First-principles data

ilmenite CoMnO3 (T/K = 600) was studied in r2SCAN+U, where its median free path (heat carriers) equals 26 nm, its median speed (heat carriers) equals 3.9 km/s and its median lifetime (heat carriers) equals 5.9 ps.
Within r2SCAN+rVV10, GeSbTe3 [R-3] (T/K = 600) is found to have a median free path (heat carriers) of 16 nm, a median speed (heat carriers) of 1.5 km/s and a median lifetime (heat carriers) of 9.9 ps.